{"compound": "monoclinic HfO₂, space group P21/c, with Sc on 6.25% and Ta on 6.25% of cation sites", "system": "cell and ions relaxed to zero stress, single Hf₂₈Sc₂Ta₂O₆₄ SQS cell", "method": "r2SCAN+rVV10", "remark": "not checked against measurements", "shortest edge of the pseudocubic cell [Å]": 5.079, "middle edge of the pseudocubic cell [Å]": 5.172, "longest edge of the pseudocubic cell [Å]": 5.250}
{"compound": "gas-phase reaction ScCp2(OH) → ScCp2 + OH", "method": "a collision-limit estimate on r2SCAN-D4//PBE0-D3(BJ)", "remark": "not checked against measurements", "log10 of an upper bound on the high-pressure rate constant in s⁻¹ (200 °C)": -35.3, "log10 of an upper bound on the high-pressure rate constant in s⁻¹ (300 °C)": -26.1, "log10 of an upper bound on the high-pressure rate constant in s⁻¹ (400 °C)": -19.7}
{"compound": "substitutional fluorine impurity (F_O) in an amorphous oxide of In and Zn in the atomic ratio 5:1", "system": "at an O site with original bond lengths of 1.86 and 1.98 Å (Zn–O) and 2.04 Å (In–O), E_F at the CBM, relative to ½F₂ and ½O₂", "method": "HSE06 (relaxed in HSE06)", "remark": "a learned potential made the glass; not checked against measurements; one site in one model; the ion has left its site, so it's more like an interstitial near a neutral vacancy; includes a lasting rearrangement of the glass", "formation energy (charge -1) [eV]": -0.28}
{"compound": "wurtzite CoO(0001) with 5.7 bridging OH per nm² (a model of cobalt's native oxide)", "system": "reaction [C5H7O2]* + Ru(tmm)(CO)3 → [C5H7O2]Ru(tmm)(CO)2* + CO (Ru(tmm)(CO)3 = tricarbonyl(trimethylenemethane)ruthenium) at a full inhibitor layer of acetylacetone (enol) (bound by Hacac + OH* → C5H7O2* + H2O; 2.8 per nm²), 1.40 nm² cell, gas at 10 Pa", "method": "transition-state theory on rev-vdW-DF2//r2SCAN+rVV10", "remark": "not checked against measurements; from a constrained structure, not a true saddle; other bonds change too; this method nearly closes the oxide's gap; with estimated vibrations", "log10 of the rate constant of the reaction from the adsorbed state in s⁻¹ (250 °C)": -32.0}
{"compound": "elementary step CCHC* + * → CHC* + C* on Ru(10-15)", "method": "rev-vdW-DF2", "remark": "not checked against measurements", "reaction energy (each species adsorbed separately) [eV]": -0.75}
{"compound": "bromine-passivated (2×1) reconstruction of the silicon (001) surface, outside the reaction site", "system": "reaction Si2H6(g) → Si2H5* + H* (dissociative adsorption) at the two atoms of one dimer (bare Si and bare Si), A = 2.36 nm² per surface cell", "method": "transition-state theory on HSE06-D3(BJ)//r2SCAN+rVV10", "remark": "r2SCAN+rVV10 missed its lab check on barriers", "log10 of the rate of crossing the barrier in s⁻¹ (from the gas at 1 Torr, per free site, 600 °C)": 4.6, "log10 of the rate of crossing the barrier in s⁻¹ (from the gas at 1 Torr, per free site, 800 °C)": 4.1, "log10 of the rate of crossing the barrier in s⁻¹ (from the gas at 1 Torr, per free site, 1000 °C)": 3.7, "log10 of the rate constant of crossing the barrier in s⁻¹ (from the adsorbed state, 400 °C)": 11.2, "log10 of the rate constant of crossing the barrier in s⁻¹ (from the adsorbed state, 600 °C)": 11.5, "log10 of the rate constant of crossing the barrier in s⁻¹ (from the adsorbed state, 800 °C)": 11.6}
{"compound": "wz-GaN with a cation-site Sc concentration of 33.3%", "system": "(0001) film, 0% biaxial strain, Ga₃₂Sc₁₆N₄₈ SQS cell, homogeneous polarization switching via the h-BN-like structure", "method": "DFT (PBEsol)", "spontaneous polarization (half the charge switched along c) [μC/cm²]": 116.8}
{"compound": "the aqueous cleavage of the Si-Si bond of SiH2(OH)-Si(SiH3)3 (a cluster model of silicon) by HF2⁻", "system": "3 further explicit waters, etchant at 1 mol/L, associative path", "method": "LC-ωPBE-D3(BJ)/SMD//B3LYP-D4", "remark": "this method missed its lab check", "Gibbs energy of the reactant complex relative to the separated reactants (25 °C) [kJ/mol]": 21.2, "Gibbs energy of the first transition state relative to the separated reactants (Si-F forms and 2 H transfers, 25 °C) [kJ/mol]": 50.6, "Gibbs energy of the first intermediate relative to the separated reactants (adduct, 25 °C) [kJ/mol]": 30.8, "Gibbs energy of the second transition state relative to the separated reactants (Si-Si breaks, 25 °C) [kJ/mol]": 53.1, "Gibbs energy of the second intermediate relative to the separated reactants (with the bond broken and a new group on the center, 25 °C) [kJ/mol]": 39.4, "Gibbs energy of the third transition state relative to the separated reactants (H transfer, 25 °C) [kJ/mol]": 49.4}
{"compound": "Y-doped, O-deficient tetragonal ZrO₂ (P42/nmc) with Y on 18.8% of cation sites and compensating vacancies on 4.69% of O sites", "system": "cell and ions relaxed to zero stress, single Zr₂₆Y₆O₆₁ SQS cell", "method": "DFT-LDA", "remark": "the tetragonal cell is distorted, and is tetragonal only on average; nearer to cubic than to tetragonal", "mean optical permittivity": 5.29}
{"compound": "H₃PO₄-induced splitting of GeH₂(SiH₃)-SiH₃ (SiGe model cluster) at its Ge–Si bond under aqueous conditions", "system": "adduct-free direct pathway, 1 M etchant, 3 added explicit waters", "method": "PBE0-D3(BJ)/SMD//B3LYP-D4", "remark": "this method missed its lab check; the change with temperature is unreliable; ωB97M-V's barriers for Ge and SiGe are far above those from measured etch rates", "log10 of the Eyring rate per bond in s⁻¹ (80 °C, 1 mol/L of etchant)": -15.3, "log10 of the Eyring rate per bond in s⁻¹ (160 °C, 1 mol/L of etchant)": -11.9}
{"compound": "Cu₂GeS₃", "space_group": "#44", "system": "DFT-r2SCAN optimised structure, a_0 < c_0 < b_0", "method": "r2SCAN+SOC + Boltzmann transport with a constant mean free path", "remark": "the same calculation in r2SCAN missed its lab check; its Fermi surface is small, so slight doping could change this greatly; it has a gap, or nearly one, in some functional, so may be no metal; a component's sign depends on the scattering that is assumed; so anisotropic that a polycrystal's value can lie far from the mean", "ordinary weak-field Hall coefficient at 295 K (negative if electron-like) (field along a) [×10⁻¹⁰ m³/C]": -1240, "ordinary weak-field Hall coefficient at 295 K (negative if electron-like) (field along b) [×10⁻¹⁰ m³/C]": 341, "ordinary weak-field Hall coefficient at 295 K (negative if electron-like) (field along c) [×10⁻¹⁰ m³/C]": -1120, "ordinary weak-field Hall coefficient at 295 K (negative if electron-like) (averaged over directions) [×10⁻¹⁰ m³/C]": -672}
{"compound": "hydroxylated monoclinic ZrO₂(-111) with 4.5 bridging OH nm⁻²", "system": "bis(ethylcyclopentadienyl)ruthenium adsorbed on a full inhibitor layer of butylphosphonic acid (bound by BuPO3H2 + OH* → PC4H10O3* + H2O; 4.5 per nm²), less one molecule per cell,, A = 1.33 nm² per cell", "method": "transition-state theory on HSE06-D3(BJ)//r2SCAN+rVV10", "remark": "not checked against measurements; the reference layer relaxed to a lower form; with estimated vibrations", "Arrhenius activation energy of molecular desorption (250 °C) [eV]": 0.86, "log10 of the rate constant of molecular desorption in s⁻¹ (150 °C)": 8.0, "log10 of the rate constant of molecular desorption in s⁻¹ (250 °C)": 10.0, "log10 of the rate constant of molecular desorption in s⁻¹ (350 °C)": 11.3}
{"compound": "CH3Cl adsorbed on Al/Ir-terminated IrAl(110)", "method": "rev-vdW-DF2", "zero-point energy change on adsorption [eV]": 0.03, "net Bader charge on the adsorbate [e]": 0.05, "work function change on adsorption (one adsorbate per 1.02 nm²) [eV]": -0.81, "highest harmonic wavenumber of the adsorbate [cm-1]": 3084}
{"compound": "calcium- and silicon-codoped wurtzite AlN, with 4.17% and 4.17% of cation sites occupied, respectively", "system": "zero stress, one Al₄₄Ca₂Si₂N₄₈ special quasirandom structure (SQS), single-domain", "method": "r2SCAN+rVV10", "remark": "this method missed its lab check", "piezoelectric constant d33 [pm/V]": 5.5, "piezoelectric constant d31 [pm/V]": -2.3, "piezoelectric constant d15 [pm/V]": -3.0, "piezoelectric constant d33,f of a clamped film (along c) [pm/V]": 4.09}
{"compound": "the gas-phase reaction Se(NEt2)2 → Se(NHEt)(NEt2) + C2H4", "method": "CCSD(T)//PBE0-D3(BJ)", "remark": "not checked against measurements", "activation enthalpy at 298 K (one step) [kJ/mol]": 263.3}
{"compound": "I-substituted NiAl(110) (one Al replaced in the terminating Al/Ni plane)", "system": "I moves off-site on relaxation", "method": "rev-vdW-DF2", "remark": "metastable, as the impurity lies lower away from the site", "height of I above the clean surface's top atoms [Å]": 1.34, "displacement of I from the lattice site [Å]": 1.40, "distance from I to the nearest Ni [Å]": 2.66, "distance from I to the nearest Al [Å]": 2.96, "Bader charge of I [e]": -0.31, "largest displacement of a host atom [Å]": 0.12}
{"compound": "K-for-Ta substitution in amorphous Ru₅₀Ta₅₀", "system": "mean value over the sites sampled", "method": "PBEsol on r2SCAN geometries", "remark": "not checked against measurements; a learned potential made the glass; only 2 sites gave a value", "substitution energy (against bulk K and bulk Ta) [eV]": 5.17}
{"compound": "Pca2₁ ZrO₂ with 6.25% Ge on the cation sites", "system": "(001) thin film, in-plane biaxial strain +2%, one Zr₃₀Ge₂O₆₄ quasirandom supercell, homogeneous ferroelectric switching along the Pbcm path in which O²⁻ penetrates the cation planes", "method": "r2SCAN+rVV10", "remark": "this method missed its lab check; real films switch at far lower fields", "intrinsic coercive field from the path's steepest slope (forward) [MV/cm]": 18.4, "intrinsic coercive field from the path's steepest slope (backward) [MV/cm]": 19.0}
{"compound": "non-crystalline SiO₂ with 1 mol of OH per 6 mol of Si (simulation cell Si₃₆O₇₅H₆)", "system": "one triplet O2 molecule, one cell, at the bottleneck, ring composition Si10O10, d(center–nearest atom, pristine glass) = 2.28 Å, contact d_min(O···O) = 2.58 Å", "method": "transition-state theory on r2SCAN+rVV10", "remark": "not checked against measurements; the glass is a bond-switching model; the search can miss sites where the gas takes an electron or reacts; uncertain by an order of magnitude or more; a real film may be far more permeable", "log10 of the permeability in mol/(m s Pa) (that cell's, dilute gas, 25 °C)": -19.1, "log10 of the permeability in mol/(m s Pa) (that cell's, dilute gas, 200 °C)": -17.5, "log10 of the permeability in mol/(m s Pa) (that cell's, dilute gas, 400 °C)": -16.6}
{"compound": "the reaction Mo(PhEt)2(g) + 16 O2(g) → Mo(s) + 16 CO2(g) + 10 H2(g)", "system": "PhEt: ethylbenzene", "method": "rev-vdW-DF2", "remark": "this method missed its lab check, putting depositions too far uphill", "electronic reaction energy [eV]": -62.22, "reaction free energy with each gas at 1 bar (200 °C) [eV]": -68.51, "reaction free energy with each gas at 1 bar (300 °C) [eV]": -69.53, "reaction free energy with each gas at 1 bar (400 °C) [eV]": -70.59}
{"compound": "a-InGaZnO₄ at a low density of 4.75 g/cm³", "system": "O atom (bonded to 1 In, 2 Ga and 1 Zn at 1.88 to 2.27 Å), defect-free quenched configuration #5", "method": "r2SCAN with semicore states", "remark": "such values missed their lab check; a learned potential made the glass", "quadrupole coupling C_Q of ¹⁷O [MHz]": -3.12}
{"compound": "CF₃COOH adsorbed on the fluorinated α-Al₂O₃(0001) surface with a bridging F density of 15.3 nm⁻²", "system": "associative (non-dissociative) adsorption at 0.73 nm⁻²", "method": "r2SCAN+rVV10", "shortest nonbonded distance from adsorbate O to surface F [Å]": 2.83, "largest change in C-F bond length on adsorption [Å]": 0.016, "largest change in C-O bond length on adsorption [Å]": -0.004, "largest change in O-H bond length on adsorption [Å]": 0.001}
{"compound": "wurtzite AlN", "system": "B at the Al position, charge +1, spin 1/2, about Cs symmetry, nucleus: Al with 4 N at 1.86 to 1.88 Å, 1.88 Å from the atom with the most spin, mean of 2 alike", "method": "r2SCAN on HSE06 geometries", "net spin on the atom (in its Voronoi cell) [electrons]": -0.002}
{"compound": "gaseous SnF2Br⁺", "system": "cation of: bromodifluorotin", "method": "ωB97M-V//ωB97X-D3(BJ)", "ground-state spin multiplicity": 1}